Calculated properties

Task: estimate the LC-ωPBE-D3(BJ)/SMD//B3LYP-D4 with no outer waters result for the aqueous conversion of [Cu(C3H2O4)2(H2O)]³⁻ (T-shaped, singlet, ligand bound by 2 carboxyl O) to [Cu(C3H2O4)2]³⁻ (tetrahedral, singlet, ligand bound by 4 carboxyl O) (balanced by liquid water; ligand, in any protonation state: malonate) (remark: not checked against measurements).
Answer: ΔG° at 25 °C -6.9 kJ/mol

Task: estimate the r2SCAN result for silicon (Si) (space group Fd-3m, no. 227) (under (111)[1-10] shear, all other stress components relaxed).
Answer: length of the most stretched Si–Si bond at 17.5% shear strain 2.383 Å, length of the most stretched Si–Si bond at 21% shear strain 2.393 Å, length of the most stretched Si–Si bond at 24.5% shear strain 2.404 Å, length of the most stretched Si–Si bond at 28% shear strain 2.417 Å, length of the most stretched Si–Si bond at 31.5% shear strain 2.431 Å and length of the most stretched Si–Si bond at 35% shear strain 2.445 Å